First-principles data

formula & system & method & maximum pull-back force F$_{max}$(SiBr) [eV/Å] & SiBr rise at max. force [angstrom] & ejection angle from the surface normal as the SiBr clears the surface [deg] & in-plane centre-of-mass kinetic energy of the SiBr group as it comes free [eV] & kinetic energy of the SiBr group about its centre of mass as it comes free [eV] & lattice kinetic energy as the departing SiBr clears the slab [eV] \\
\hline
(100) silicon substrate, originally bare with buckled dimers in a p(2×2) pattern, that has taken up 5.1 × 10¹⁴ Br atoms cm⁻² & recoil ejection of SiBr from the surface, 17.2 eV of recoil energy imparted along the outward normal to the entire SiBr moiety, attached via 3 Si–Si bonds with its Si lying 2.10 Å beneath the topmost atom, 1.18 nm² simulation cell, 0 K, single run & r2SCAN molecular dynamics & 4.58 & 1.20 & 4 & 0.04 & 0.66 & 0.51 \\